Simulation summary

Calculations on a neutral Al vacancy (next to 8 Al, 2 Rh and 2 Ti) in TiRh2Al8 (Immm) (33-atom cell, from the pure elements) with PET-MAD-S 1.6 (machine-learned potential) yield a formation energy E_f of 1.44 eV. Calculations on the neutral Ca vacancy (V_Ca) in Ca₂Y₂Au₃ (R3̄m, No. 166) (28-atom cell, from the pure elements) with MACE-MPA-0 (machine-learned potential) yield a formation energy E_f of 1.63 eV. With HSE06, we obtain for neutral Ge on the Te site (Ge_Te) (next to 1 Ag, 2 Ge and 3 La) in LaAgGeTe₃ (P2₁/m, No. 11) (24-atom cell, from the pure elements) (remark: doubtful: it includes the strain energy of another functional's geometry) a formation energy E_f of 2.69 eV. With rMS-RPBEl, we obtain for a neutral B interstitial in YSc2GaN (P4/mmm) (30-atom cell, from the pure elements) (remark: doubtful: it includes the strain energy of another functional's geometry) a formation energy E_f of 0.23 eV. Calculations on neutral Al on the Zn site (Al_Zn) in Ag₃Zn₃Al (P6₃/m, No. 176) (28-atom cell, from the pure elements) with PBEsol (remark: doubtful) yield a formation energy E_f of 0.09 eV. Calculations on the neutral Ge vacancy (V_Ge) (site 1 of 2) in Ni₂Ge (P6̄2m, No. 189) (27-atom cell, Ge-rich) with r2SCAN+rVV10+SOC yield a formation energy E_f of 2.55 eV. With PBEsol, we obtain for the neutral Ga vacancy (V_Ga) (site 3 of 3) in In₃Ga₃As₄Sb₂ (Pm, No. 6) (24-atom cell, from the pure elements) a formation energy E_f of 1.76 eV. With SevenNet-0 (machine-learned potential), we obtain for neutral Si on the Sn site (Si_Sn) (next to 2 Si and 2 Sn) in SnSi₂ (P2/m, No. 10) (24-atom cell, Sn-rich) a formation energy E_f of -0.41 eV. Calculations on the neutral Br vacancy (V_Br) in a sheet of Bi₂O₂ClBr (under -2% of biaxial strain in its plane, 24-atom cell, from the pure elements) with SevenNet-0 (machine-learned potential) yield a formation energy E_f of 1.92 eV. With r²SCAN, we obtain for the neutral O vacancy (V_O) (site 5 of 8) in TiGeO₄ (Cm, No. 8) (36-atom cell, from the pure elements) a formation energy E_f of 5.24 eV. With r²SCAN, we obtain for neutral Co on the Al site (Co_Al) (site 1 of 5) in Mo₂CoAl₉ (P1, No. 1) (36-atom cell, from the pure elements) a formation energy E_f of 0.09 eV. Calculations on a neutral Ga vacancy (next to 6 Ga and 6 Mo) in TiMo3Ga2C2 (P3m1) (32-atom cell, from the pure elements) with SevenNet-l3i5 (machine-learned potential) yield a formation energy E_f of 1.90 eV. Calculations on the neutral Zr vacancy (V_Zr) (3-fold site) in Zr₄Sb₂AsP (P3̄m1, No. 164) (32-atom cell, from the pure elements) with PBEsol yield a formation energy E_f of 4.03 eV. Calculations on a neutral Ga-on-N antisite in Ti4CuGaN2 (P-6m2) (32-atom cell, from the pure elements) with PET-OMat-S (machine-learned potential) yield a formation energy E_f of 7.18 eV. With HSE06, we obtain for neutral Na on the Hg site (Na_Hg) in CsNaHgTe₂ (I4̄m2, No. 119) (45-atom cell, from the pure elements) (remark: doubtful: it includes the strain energy of another functional's geometry) a formation energy E_f of -0.09 eV. With r2SCAN+SOC, we obtain for the neutral La vacancy (V_La) (next to 6 Ag and 1 Pd) in La₄PdAg₃ (Pmm2, No. 25) (32-atom cell, from the pure elements) (remark: doubtful: it includes the strain energy of another functional's geometry) a formation energy E_f of 2.12 eV. Calculations on a neutral Ti self-interstitial (Tiᵢ) in Zr₂TiGeO₈ (C222, No. 21) (48-atom cell, from the pure elements) with r²SCAN (remark: doubtful) yield a formation energy E_f of 0.45 eV. With r2SCAN+SOC, we obtain for a neutral Ir vacancy (site 2 of 3) in Ir5GaAl4 (P4/mmm) (40-atom cell, from the pure elements) a formation energy E_f of 1.36 eV. With r²SCAN, we obtain for the neutral Pt vacancy (V_Pt) in RhPtGe (F4̄3m, No. 216) (24-atom cell, from the pure elements) a formation energy E_f of 1.68 eV. With r²SCAN, we obtain for the neutral Sb vacancy (V_Sb) in Na₂AgSbCl₆ (R3, No. 146) (40-atom cell, from the pure elements) (remark: doubtful) a formation energy E_f of 3.60 eV. With HSE06, we obtain for neutral Cr on the Zr site (Cr_Zr) (site 3 of 3) in Zr₆CrN₇ (R3̄m, No. 166) (42-atom cell, from the pure elements) (remark: doubtful: it includes the strain energy of another functional's geometry) a formation energy E_f of 3.04 eV. With HSE06, we obtain for neutral As on the N site (As_N) in Ca₂La₄As₃N₂ (I4/mmm, No. 139) (33-atom cell, from the pure elements) (remark: doubtful: it includes the strain energy of another functional's geometry) a formation energy E_f of 2.43 eV. With r²SCAN, we obtain for the neutral Hf vacancy (V_Hf) (site 3 of 4) in ordered Hf₀.₇₅Ti₀.₂₅N (C2/m, No. 12) (48-atom cell, from the pure elements) a formation energy E_f of 2.12 eV. Calculations on the neutral C vacancy (V_C) (site 3 of 5) in NbWSi₃C₅ (P3m1, No. 156) (40-atom cell, from the pure elements) with PET-OMAD-S (machine-learned potential) yield a formation energy E_f of 2.53 eV.